Q: What does DFT-r2SCAN give for BaSrZrNbO6 (R-3, no. 148)?
A: The computed least direct gap is 1.55 eV.

Q: What does r2SCAN+U give for Mn5Si3O12 (I41/acd)?
A: The formation energy is -2.5 eV per atom.

Task: estimate the BEEF-vdW, on RPBE's structures result for a Ti2CuHg(001) slab (P4/nmm, no. 129) (slab: large).
Answer: adsorption energy of F by BEEF-vdW 0.05 eV

Q: What does r2SCAN+rVV10 give for Ni2As2O7 (P-3, no. 147)?
A: The largest atomic moment is 1.62 μB, the magnetisation is 0.00 T and the lead of parallel spins over the best other order is -9 meV per magnetic atom.